Computed values

Within GGA-PBEsol, Bi₂UO₆ in P3̄m1 ((0001)-plane biaxial strain: +3%) is found to have a hole conductivity effective mass (directional harmonic mean) of 1.697 m0, a strain energy Es of 17.78 meV/atom and a mean in-plane normal stress in the tension-positive convention of 6.695 GPa.

vacancy-ordered double perovskite Rb₂SeBr₆ in Fm3̄m ([111] axis strained uniaxially by +1.2%) was studied in DFT-LDA (remark: doubtful), where its hole conductivity effective mass (directional harmonic mean) equals 1.152 m0.

YbLiTe₂ in Fd3̄m was studied in r2SCAN meta-GGA, where its hole conductivity effective mass (directional harmonic mean) equals 0.383 m0 and its E − E(R3̄m ordering) equals 0.161 meV/atom.

Within r2SCAN+SOC, fergusonite NbLuO₄ in C2/c (+2% axial strain along [010] at fixed cross-section) is found to have a hole conductivity effective mass (directional harmonic mean) of 1.852 m0, a strain energy Es of 3.483 meV/atom and a σ (uniaxial, tension positive) of 4.575 GPa.